Al₈As₃P₅ [#6]; LC-ωPBE; calculated band gap: 6.34 eV
NaPd₃Si₂ [#44], neutral Si-site vacancy (VSi) (site 1 of 2), 36-site supercell, all Δμ = 0 relative to the elemental phases; SevenNet-l3i5 (machine-learned potential); defect formation energy: 1.62 eV
Mg2LaAu4Zn [R-3m]; DFT (PBEsol); c33: 110.9 GPa; c44: 17.57 GPa; Hill-averaged Poisson ratio: 0.381; v_L (polycrystal): 3.303 km s⁻¹; S-wave velocity of the polycrystalline material: 1.451 km s⁻¹; Θ_D (elastic): 180.8 K
MgSe₄SiTl₂ [#121], (100)-oriented surface, 4.0 Å thick; AM05; ionization energy: 5.55 eV
Zr5SnGe2 [Fmmm], Al substituting for Ge, 1 in 8; PET-OMat-S (machine-learned potential); substitutional energy: 1.17 eV
delta′-niobium mononitride [#194]; HSE12s; N(E) within ~0.4 eV of E_F: 0.148 states/eV per atom
AlAsInSb [#31], (100)-oriented surface, 15.1 Å thick; hybrid DFT (HSE06); calculated direct band gap: 1.623 eV
Mo₂N₄NbRu [#156], neutral Nb-site vacancy (VNb), 32-site supercell; revTPSS; N(E) within ~0.4 eV of E_F: 0.531 states/eV per atom